First-principles data

| Compound | Space group | Functional | E_f [eV per atom] |
|---|---|---|---|
| cubic CoMgNiZr | F-43m, No. 216 | r²SCAN | -0.23 |
| tetragonal Ag9SrZn2 | I4_1/amd, No. 141 | r²SCAN | -0.11 |
| orthorhombic C18H4F10O6 | Aea2, No. 41 | r²SCAN+rVV10 | -0.70 |
| triclinic CoKO8S2 | P-1, No. 2 | r²SCAN+U | -1.64 |
| monoclinic GePd2SnZr2 | Pm, No. 6 | r²SCAN | -0.84 |
| infinite-layer NdNiO2 | - | r²SCAN+U | -2.37 |
| orthorhombic LaPd2Sr | Amm2, No. 38 | r²SCAN | -0.72 |
| monoclinic AlFe3Mn | P2_1/c, No. 14 | r²SCAN | -0.09 |